DFT results

ordered Ba0.5Sr0.5Al4 in Cmmm, No. 65, under uniaxial strain of +0.8% in the [100] direction | HSE06 | calculated band-gap energy: 0.00 eV
AlAs2TlZr in P-4m2, No. 115 | PBEsol | volume: 26.2 Å^3/atom
N3RuTiW in Pm, No. 6 | r2SCAN+rVV10 (remark: doubtful: it includes the strain energy of another functional's geometry) | ΔHf: -0.63 eV/atom
Sr2ZrPbO6 in P4/mmm | PBE | lowest optical-branch frequency at the BZ center (negative for an imaginary mode): -168.1 cm^-1